Computed values

Formula; Theory; Distance to the nearest Os atom (at the easiest hop's saddle) [Å]; Height above the clean surface's outermost atom (at the easiest hop's saddle) [Å]; Bader charge (at the easiest hop's saddle) [e]; Magnitude of its Hirshfeld spin moment (at the easiest hop's saddle) [μB]
a single W adatom on Os(0001); r2SCAN+rVV10; 2.32; 1.79; 0.52; 0.00